{"compound": "SiF4 adsorbed on fluorinated β-Ga2O3(010) with 2.9 terminal and 8.7 bridging F per nm²", "system": "molecular adsorbate, areal density 0.73 nm⁻²", "method": "r2SCAN+rVV10", "remark": "the surface is metastable, as it has a lower form", "shortest bond from adsorbate F to surface Ga [Å]": 2.15, "largest change in Si-F bond length on adsorption [Å]": 0.050}